First-principles data

formula	functional	remark	result
cubic silicon(110) deposited on orthorhombic lithium triborate (100)	r2SCAN+rVV10	-	work of separation 1.47 J/m²; shortest distance across 1.71 Å; interface dipole 1.77 eV
orthorhombic Cu3Sn(001) deposited on tetragonal lanthanum fluorosulfide (001)	r2SCAN+rVV10	this method failed a lab check: work of separation	work of separation 0.60 J/m²